Simulation summary

Crystal  Space group  Theory  Remark  Energy of mixing ΔE_mix (reference states: TiTaNi₂Al₄ and TiTaNi₂Si₄, both in space group Pmm2) [meV/atom]
TiTaNi₂Al₂Si₂  No. 25  MACE-MPA-0 (machine-learned potential)  doubtful: the cell and its end members may not have kept one structure  6.914
TiTaNi₂Al₃Si  No. 25  PBEsol  doubtful: the cell and its end members may not have kept one structure  -9.831
TiTaNi2AlSi3  Pmm2  LDA  doubtful: the cell and its end members may not have kept one structure  -6.312